α-cristobalite SiO2(101) with 4.9 single silanols per nm², C atom (in a molecule with no bond to the surface; bonded to 3 H and C; one of 3 alike) of intact adsorbed tBuCOOH, coverage 0.61 per nm²
functional: HSE06 ΔSCF on r2SCAN+rVV10 geometries
remark: its lab check passed, but had no case like this
carbon 1s ionisation energy referred to the adsorbate-free surface's vacuum level after calibration against a single measured line: 290.61 eV

Si(100)-(2×1) passivated with one H per dimer atom (two per dimer), etch step (*Si)2(*SiH)SiH + H2(g) → (*Si)(*SiH)SiH2 + *SiH (H2 breaking the Si-Si back bond), 1.18 nm² cell
functional: rev-vdW-DF2//r2SCAN+rVV10
remark: not checked against measurements
E_ads before reaction (negative = bound): -0.05 eV
energy of the product relative to the separated reactants: 0.59 eV

gas-phase reaction Hf(CH3O)(MeCp)2(CH3) → Hf(cyclo[C(CH2)CHCHCHCH])(MeCp)(CH3) + CH3OH
functional: optB88-vdW//PBE0-D3(BJ)
remark: the same calculation in ωB97M-V missed its lab check on main-group barriers; the saddle lies below the separated products
one-step enthalpy of activation, 298 K: 187.8 kJ/mol

amorphous InGaZnO₄ with a surface OH concentration of 6.9 per nm², reaction O-H* + In(acac)3 → O-In(acac)2* + Hacac (first ligand exchange), 1.16 nm² cell
functional: rev-vdW-DF2//r2SCAN+rVV10
remark: r2SCAN+rVV10 missed its lab check on barriers; crowded by its periodic images; one patch of a glass that a learned potential made
E_a from the adsorbed state: 0.62 eV
transition-state energy relative to the separated reactants: -0.97 eV
reverse activation energy from the adsorbed products: 0.03 eV

zinc-blende boron nitride, native boron interstitial, in its lowest form at each charge
functional: DFT (r2SCAN)
remark: not checked against measurements
defect relaxation volume for q = 0: 12.7 Å3
biaxial strain coefficient of the defect formation energy ((001) plane, tensile positive), lowest value over all orientations, charge state 0: -581 meV/%
largest (most positive or least negative) strain derivative of the formation energy among defect orientations, (001) biaxial tension, q = 0: -300 meV/%
dE_f/dε for uniaxial stress ∥ [110] (ε > 0 in tension, q = 0, min. over orientations): -292 meV/%
strain sensitivity of the defect formation energy under [110] uniaxial tensile stress, signed maximum over orientations (q = 0): -108 meV/%

gaseous AlMe(nPr), name: methyl(propyl)aluminium
functional: binary-encounter-Bethe (BEB) theory on Hartree-Fock orbitals with an ωB97M-V threshold
remark: not checked against measurements
maximum total electron-impact ionization cross section: 14.9 Å²
electron kinetic energy at the ionisation cross-section peak (E_peak): 66 eV

Mg on Si's site in a stack of amorphous SiO2 between Mo(110) electrodes with 1.8 more O per nm², 3.2 Å from the electrode's outer plane at interface 1, in the amorphous SiO2, at a site bonded to 4 O, 8.9×10¹³ per cm²
functional: DFT-PBEsol
remark: one site in one model; includes another atom's leaving its site; includes a wider rearrangement of the stack; not checked against measurements
formation energy at the electrode's Fermi level (against hcp Mg and Si): -2.18 eV

Si4O5N2 on Si(001), Si vacancy (charge 0; 1.8 Å into the Si from the interface; nearest its centre are O at 1.2 Å, Si at 2.2 Å and Si at 2.3 Å) in a stack
functional: PBEsol on HSE06 geometries
remark: atoms' shifts narrowly missed their lab check; one small model of the interface; atoms move off their sites
defect-induced initial-state O 1s core-level shift for one atom 1.2 Å from the defect center: 0.12 eV
defect-induced initial-state Si 2p core-level shift for one atom 2.2 Å from the defect center: 0.61 eV
defect-induced initial-state Si 2p core-level shift for one atom 2.3 Å from the defect center: -1.11 eV
defect-induced initial-state Si 2p core-level shift for one atom 2.4 Å from the defect center: 0.22 eV
defect-induced initial-state O 1s core-level shift for one atom 3.1 Å from the defect center: 0.19 eV
defect-induced initial-state Si 2p core-level shift for one atom 3.6 Å from the defect center: -0.03 eV

Ru(0001), with a quarter layer of O in hcp hollows (2×2), Mg atom (bonded to 6 C, and to O of the surface) of intact adsorbed MgCp2, coverage 0.99 per nm²
functional: r2SCAN ΔSCF on r2SCAN+rVV10 geometries
remark: not checked against measurements; partly dissociated, with a bond stretched by over 18%
core-level Mg 2p3/2 binding-energy shift (relative to Mg bonded to 10 C in gaseous MgCp2, after adding the adsorbate-free surface's work function): -0.80 eV
initial-state part of the Mg 2p3/2 shift (relative to Mg bonded to 10 C in gaseous MgCp2, after adding the adsorbate-free surface's work function): 1.34 eV
final-state (screening) part of the Mg 2p3/2 shift (relative to Mg bonded to 10 C in gaseous MgCp2, after adding the adsorbate-free surface's work function): -2.14 eV

amorphous multicomponent oxide with In, Ga and Zn cations in a mole ratio of 2:1:2, O atom (bonded to 1 In and 3 Zn; 3.02 Å from the defect) at interstitial H (charge -1; as H on metal; nearest metals Zn at 1.6 Å, In at 2.0 Å, Zn at 2.8 Å, Zn at 3.5 Å and Zn at 3.6 Å)
functional: HSE06 on r2SCAN geometries
remark: such values missed their lab check; a learned potential made the glass; usually not the lowest form at this charge
oxygen-17 quadrupolar coupling C_Q: 1.32 MHz

elementary step PF₂O* + * → PF₂* + O* on Pt(111)
functional: r2SCAN+rVV10//rev-vdW-DF2
remark: the same calculation in rev-vdW-DF2 missed its lab check
activation energy from the adsorbed reactant: 2.19 eV

wurtzite GaN in P63mc, vacancy of N, charge +2, spin 1/2, about C3v symmetry, nucleus: N with 4 Ga at 1.90 to 1.97 Å, 1.9 Å from the atom with the most spin, mean of 3 alike
functional: hybrid DFT (HSE06)
remark: this charge is never the stable one
p contribution to the site's PAW-sphere spin magnetisation: 0.017 electrons